First-principles data

formula, symmetry, system, theory, remark, result, observed
InGaMgO₄(112̄0) surface, R3m, 5.0 Å film, LDA, -, surface energy 1.45 J/m2, -
δ-Ni₂Al₃(0001) surface, P3̄m1, 19.7 Å film, GGA-PBE, -, surface energy 1.68 J/m2, -
LiSi₂N₃(110) surface, Cmc2₁, 13.8 Å film, HSE06@PBE, -, electron affinity 1.41 eV, -
Ag₄BrCl₃, Pm3̄m, -, TPSS, doubtful: it includes the strain energy of another functional's geometry, energy of mixing from AgCl and AgBr in the Fm-3m structure 4.348 meV/atom, -
Nb₄CN(010) surface, P2₁/m, 4.7 Å film, r²SCAN, -, calculated band gap 0.00 eV, -
Ru4GeSi, Pmn21, -, r²SCAN, -, density of states within about 0.4 eV of the Fermi level 0.772 states/eV per atom, -
Mo, Im-3m, "(001) surface, 11.0 Å film", LDA, doubtful: it includes the strain energy of another functional's geometry, surface energy 3.69 J/m2, Mo (Im-3m): mean surface energy 1.96 J/m² (at melting point)
TiTaC₂(101̄0) surface, R3̄m, 5.4 Å film, LDA, doubtful: it includes the strain energy of another functional's geometry, surface energy 4.50 J/m2, -
TiAl, P-3m1, "(10-10) surface, 7.7 Å film", r²SCAN, -, density of states within about 0.2 eV of the Fermi level 0.960 states/eV per atom, -
Al₆As₃PSb₂, C2, -, GGA-PBEsol, -, mean distance from As to its 4 nearest neighbours 2.482 Å; mean distance from P to its 4 nearest neighbours 2.412 Å, -
YSc₃InN₅(110) surface, I4mm, 6.9 Å film, HSE06+D3(BJ), -, electron affinity 2.08 eV, -
antifluorite K₂S, -, -, LDA, -, lattice constant a 7.172 Å; density 1.985 g/cm³; mean distance to the nearest neighbour 3.106 Å; shortest distance between two atoms 3.106 Å, "a = 7.406 Å (anti-fluorite, 298 K), density 1.8 g/cm³ (fluorite, X-ray)"